Within r2SCAN+rVV10, Ag2ScTe3 (P21/m) is found to have a closest Ag–Te contact distance of 2.78 Å and a closest Sc–Te contact distance of 2.86 Å.
Within r2SCAN+rVV10, K2FeSe2 (Ibam) is found to have a valence-band separation Ev1 − Ev2 within the VBM spin channel of 0.00 eV.
FeInIrO6 (P-31c) was studied in r2SCAN+U, where its effective mass of electrons equals 1.20 m0.
Within HSE, K3(CO3)2 (Pnnm) is found to have a theoretical bandgap energy of 0.00 eV.
TiVFe (Cmcm) was studied in r²SCAN, where its density of states at the Fermi energy equals 0.59 per eV per atom.
Within r2SCAN+rVV10, C3H10NO3P (P21) is found to have an energy above the convex hull of 69 meV atom⁻¹, a cohesive energy of 4.23 eV atom⁻¹ and a volumetric mass density of 1.57 g/cm³.
SrSn2Se4 (I222) was studied in r²SCAN, where its r²SCAN bandgap excluding SOC equals 1.13 eV.
Within r2SCAN shifted to the HSE06 gap, KBiCd2F8 (Pmmm) is found to have a threshold energy for direct absorption of 1 per micrometer of 5.86 eV, a theoretical energy difference ΔE (absorption onset minus band gap) of 0.30 eV, a threshold energy for direct absorption of 10 per micrometer of 6.17 eV, an absorption coefficient at 589 nm from direct transitions of 0.00 per μm and a photovoltaic efficiency limit of a 0.5 μm film from direct optical transitions of 0.0 %.
MgHf(SO4)3 (R3c) was studied in r²SCAN, where its atomic volume equals 14.5 A^3/atom.
Ca3PdIn3Sn2 (P-62m) was studied in r²SCAN, where its average interband ε₂ between 800 and 2500 nm equals 28.
TlPO4·H2O (P-1) was studied in r²SCAN, where its effective electron mass at 19° to the [01−1] direction equals 0.45 m0, its effective electron mass at 5° to the [1−1−1] direction equals 0.60 m0 and its effective electron mass at 23° to the [111] direction equals 0.64 m0.
CaNi2P4 (I4/mmm) was studied in r²SCAN, where its per-atom electron population of the occupied Ni(3d) states equals 8.9, its EF-referenced center of mass of the occupied Ni 3d partial DOS equals -2.73 eV, its per-atom electron population of the occupied P(3p) states equals 3.7 and its EF-referenced center of mass of the occupied P 3p partial DOS equals -5.03 eV.
La2CuAl7 (P-4m2) was studied in r²SCAN, where its per-atom electron population of the occupied Al(3p) states equals 2.2 and its EF-referenced center of mass of the occupied Al 3p partial DOS equals -3.31 eV.
RbCu(SeO4)2 (C2/m) was studied in r2SCAN shifted to the HSE06 gap, where its long-wavelength index of refraction equals 1.98, its optical dielectric constant equals 3.91, its 589 nm refractive index equals 2.26, its long-wavelength birefringence equals 0.421, its Δn at 589 nm equals 0.788 and its threshold energy for direct absorption of 1 per micrometer equals 2.30 eV.
BaCoSi2 (Pmmn) was studied in r²SCAN, where its avg. Bader charge (Ba) equals 1.11 e, its avg. Bader charge (Co) equals -0.82 e and its avg. Bader charge (Si) equals -0.14 e.
Within r²SCAN, NaScSeS (R3m) is found to have a bulk modulus of 52 GPa.
Within r2SCAN+rVV10, nickel diselenide (NiSe2) (P-3m1) is found to have a Bader volume averaged over Ni sites of 10.4 Å3 and a Bader volume averaged over Se sites of 21.9 Å3.
ZrPd8 (I4/mmm) was studied in r²SCAN, where its hyperbolic bandwidth equals 0.00 eV and its average interband ε₂ between 800 and 2500 nm equals 40.
ordered Hf0.25Zr0.75Fe (P4/mmm) was studied in r²SCAN, where its logarithmic derivative of the magnetic moment with respect to volume equals 3.61 and its bulk modulus (K) equals 130 GPa.
BeVF4 (Cmcm) was studied in r2SCAN+U, where its theoretical bandgap energy equals 3.57 eV.
Within r²SCAN, Tl2Ag(CO3)2 (C2/m) is found to have an electric field gradient (EFG) Vzz at thallium nuclei of -4.80 ×10²¹ V/m², a thallium electric field gradient (EFG) asymmetry parameter of 0.59, an electric field gradient (EFG) Vzz at silver nuclei of 6.27 ×10²¹ V/m², a silver electric field gradient (EFG) asymmetry parameter of 0.03, an electric field gradient (EFG) Vzz at carbon nuclei of 2.72 ×10²¹ V/m² and a carbon electric field gradient (EFG) asymmetry parameter of 0.41.
Nb3Mn8In (Cm) was studied in r²SCAN, where its formation enthalpy equals -0.04 eV atom⁻¹.
Tl2Ti3O7 (P21/m) was studied in r²SCAN, where its energy above the convex hull equals 0.0 meV atom⁻¹, its cohesive energy equals 5.89 eV atom⁻¹, its volumetric mass density equals 6.28 g/cm³ and its formation enthalpy with spin-orbit coupling equals -2.682 eV atom⁻¹.
CsTl2TmCl6 (R3) was studied in r2SCAN+rVV10 shifted to the HSE06 gap, where its refractive index perpendicular to the c axis at 589 nm equals 1.85 and its RI at 589 nm (along c) equals 1.82.
Ca4Sn2N (I41/amd) was studied in r²SCAN, where its Bader volume averaged over Ca sites equals 14.9 Å3, its Bader volume averaged over Sn sites equals 46.2 Å3 and its Bader volume averaged over N sites equals 19.9 Å3.
RbTlSb (C2/m) was studied in r2SCAN+rVV10, where its Fermi-level density of states g(EF) in the presence of SOC equals 0.18 per eV per atom.
Mn3Pd12Ge (P4/mmm) was studied in r²SCAN, where its ρλ along the worst axis equals 14.0 ×10⁻¹⁶ Ω m² and its current spin polarisation P equals 6 %.
Within r2SCAN+rVV10, C11H15N3O3 (P21) is found to have an energy above the convex hull of 278 meV atom⁻¹, a cohesive energy of 4.63 eV atom⁻¹ and a volumetric mass density of 1.43 g/cm³.
Within r²SCAN, NiNb4S8 (P63/mmc) is found to have a ρλ along the worst axis of 118 ×10⁻¹⁶ Ω m² and a current spin polarisation P of 1 %.
Within r2SCAN+SOC, Na4Ba3As4 (Immm) is found to have a r2SCAN band gap with spin-orbit coupling of 0.24 eV.
Na2CeAcTe4 (P2/m) was studied in r2SCAN+rVV10 shifted to the HSE06 gap, where its long-wavelength index of refraction equals 2.39, its optical dielectric constant equals 5.73, its 589 nm refractive index equals 2.56, its long-wavelength birefringence equals 0.105, its Δn at 589 nm equals 0.142 and its threshold energy for direct absorption of 1 per micrometer equals 3.03 eV.
Within r2SCAN shifted to the HSE06 gap, Sr2InIrO6 double perovskite is found to have a refractive index n at 53° from [100] (λ = 589 nm) of 2.19, a 589 nm refractive index for polarization 42° off the c-axis of 2.33 and a refractive index at 589 nm for light polarized at 47° to b of 2.69.